crystal; symmetry; theory; result
Sc2Ni4Pd2B; P4/mmm; r2SCAN; "modulus of the palladium nuclear quadrupole coupling e²Qq/h 149 MHz; highest Pd NQR frequency 44.3 MHz; main component V_zz of the EFG tensor at B -0.17 ×10²¹ V/m²; asymmetry parameter of the electric field gradient at B 0.00; modulus of the boron nuclear quadrupole coupling e²Qq/h 0.167 MHz; highest B NQR frequency 0.083 MHz"
VCo2Ni8; C2/m; r2SCAN; "C44 159 GPa; C55 77.2 GPa; C66 151 GPa; C15 -22.5 GPa; C25 -13.8 GPa; C35 26.5 GPa"
Sc4NS3; Cmmm; r2SCAN; "small-sphere absorption in water over the 400–700 nm range 29 μm²/μm³; small-sphere absorption in water over the 700–1350 nm range 10 μm²/μm³"
Mn3Sb2; R-3m; r2SCAN; "Mn 3d orbital occupancy per atom 5.7; mean energy of the filled manganese 3d states measured from the Fermi level -3.12 eV; Sb 5s orbital occupancy per atom 1.7; mean energy of the filled antimony 5s states measured from the Fermi level -9.99 eV; Sb 5p orbital occupancy per atom 3.8; mean energy of the filled antimony 5p states measured from the Fermi level -3.67 eV"